Computed values

formula, space group, case, theory, remark, result
rutile germanium(IV) oxide, #136, "chromium on the germanium site, net spin 1 μB at charge +1 and 2 μB at charge 0", DFT-HSE06, such values missed their lab check, luminescence band width at 0 K for capture of an electron by the defect with charge +1 0.59 eV
single Zn adatom at a type-A step edge (square microfacet) of Hf(0001), -, -, transition-state theory on PBEsol, the same calculation in r2SCAN+rVV10 missed its lab check on barriers, "hopping rate per path along the step edge, at its foot, at 25 °C 330000 s⁻¹; hopping rate per path along the step edge, at its foot, at 100 °C 8.6e+06 s⁻¹; hopping rate per path along the step edge, at its foot, at 250 °C 3.5e+08 s⁻¹; hopping rate per path along the step edge, at its foot, at 400 °C 2.7e+09 s⁻¹"
unmodified TiN (100) surface, -, "ordered monolayer of the thiol C6HF5S (R-SH → RS* + ½ H2, R = pentafluorophenyl)", rev-vdW-DF2, "not checked against measurements; a small difference, which magnifies errors", ΔE_rxn per additional molecule for a coverage change from 2.80 to 3.20 nm⁻² (exothermic if negative) -1.1 eV; ΔE_rxn per additional molecule for a coverage change from 3.20 to 3.74 nm⁻² (exothermic if negative) -1.5 eV
V_O + H near the interface of a-Al2O3 on a-InGaZnO4, -, 0.4 Å into the amorphous Al2O3 from interface 2, TASK, one site in one model; one charge is only metastable; the passivant doesn't stay bonded at the defect; the defect moves or rebonds away from this site; includes a wider rearrangement of the stack; an unsure charge correction; its depth differs with its charge; the same calculation in HSE06 missed its lab check, "E(+3/+2) − EV, with EV of amorphous InGaZnO4 4.56 eV; E(+3/+1) − EV, with EV of amorphous InGaZnO4 2.69 eV"
ZrSiO4, I41/amd, Au on Zr's site, DD-RSH-CAM, the carriers may be the host's own; a charge may not be stable; a further charge may be stable, maximum stable charge state 3 e
gaseous Se(tBu)2, -, name: bis(tert-butyl)selenium, r²SCAN-D4//ωB97X-D3(BJ), not checked against measurements; the ion is at best metastable, adiabatic electron affinity EA_ad (anion fragments into a weakly bound complex) 0.02 eV; negative-ion vertical detachment energy (ion made up of loosely held fragments) 1.94 eV
wet-etch reaction in which aqueous HF2⁻ breaks the Si-Si bond of silicon modeled as a SiH(SiH3)2-SiH3 cluster, -, "1 further explicit water, etchant at 1 mol/L, associative path", ωB97M-V/SMD//B3LYP-D4, "this method missed its lab check; with so few waters the separated reactants lie too high, so the etchant seems too reactive", "electronic energy of the entrance-channel complex relative to the separated-reactant asymptote -18.8 kJ mol⁻¹; electronic energy ΔE of the first TS (formation of the silicon-fluorine bond) with the isolated reactants as zero 12.5 kJ mol⁻¹; electronic energy of formation of the first intermediate (adduct) from the isolated reactants 10.2 kJ mol⁻¹; Eel(INT2, bond cleaved, new group on the center) − Eel(separated reactants) 62.8 kJ mol⁻¹; electronic energy of TS3 (H transfer) relative to the separated reactants 65.0 kJ mol⁻¹; product complex (PC) electronic energy relative to infinitely separated reactants -105.9 kJ mol⁻¹"
In2O3 (Ia-3) doped with chlorine to 4.8×10²⁰ cm⁻³ (1.04% of the oxygen sites), -, "periodic array of neutral dopants, at the undoped r2SCAN lattice, no spin-orbit coupling", DFT-r2SCAN, not checked against measurements, Fermi energy measured from the bottom of the conduction band in the dopant-free host with as many added electrons and a uniform neutralizing background 0.846 eV